Computed values

Ti2WNi (Cmmm) / r²SCAN (remark: doubtful: the cells may be in different spin or electronic states, so their differences needn't come from the stated change) / density of states within about 0.4 eV of the Fermi level 0.884 states/eV per atom / shear modulus (Hill average) 58.65 GPa / Young's modulus (Hill average) 158.7 GPa
(010)-oriented monoclinic Sc3BiS6 surface (P21/m), 7.5-Å-thick slab / HSE06 / ionization potential 6.37 eV
Hf3TiSe8 (R-3m), sheet, 2 layers / HSEsol / calculated smallest direct gap 0.725 eV
tetragonal Cs2LiAgBr3Cl (P4mm) / vdW-DF-cx (remark: doubtful: it includes the strain energy of another functional's geometry) / energy of mixing from Cs2LiAgBr4 and Cs2LiAgCl4 in the P4mm structure 3.129 meV/atom